DFT results

## Ca$_{2}$Pt$_{2}$GaSn$_{3}$ (Cm, no. 8)
PET-MAD-S 1.6 (machine-learned potential) results
K$_{0}$: 63 GPa

## Tl$_{2}$TiCl$_{2}$Br$_{4}$ (001) surface (C2/m, no. 12), 11.7 Å film
HISS+SOC results
remark: doubtful: it includes the strain energy of another functional's geometry
E$_{surf}$: 0.0 J/m²

## Sr2Cu3NiAs4 (P-4m2), neutral As vacancy (site 2 of 3), 30-atom cell
DFT (r2SCAN) results
average displacement of first-nearest-neighbor atoms away from the defect site: 0.058 Å
maximum atomic displacement in the host lattice: 0.157 Å

## FeNi$_{2}$ (001) surface (Cmcm, no. 63), 7.0 Å film
hybrid DFT (HSE06) results
computed band-gap energy: 0.0 eV

## Au$_{4}$In$_{3}$SnSb$_{4}$ (Cm, no. 8)
hybrid DFT (HSE06) results
DOS near E$_{F}$ (about ±0.4 eV): 0.328 states/eV per atom

## dizinc titanate (Fd$\bar{3}$m, no. 227), neutral antisite Ti on the Zn sublattice (Ti$_\text{Zn}$), 28-atom cell
DFT (r2SCAN) results
average displacement of first-nearest-neighbor atoms away from the defect site: -0.027 Å
maximum atomic displacement in the host lattice: 0.052 Å

## Sc2CuGa2 (P4/mbm)
DFT (r2SCAN) results
ΔH$_{f}$: -0.6 eV/atom

## K2HOBr (P21/m), (100) surface, 6.3 Å film
DFT (LDA) results
electron affinity χ: 1.5 eV